First-principles data

We ran DFT (r2SCAN) on a tetragonal Cs₂MoOBr₅(100) slab [I4mm] (t_film = 3.7 Å) and found that its ionization potential is 5.85 eV.
When rhombohedral Au₂CuZn₄ [R-3m] is calculated with hybrid DFT (HSE06), the calculated band gap E_g is 0.00 eV.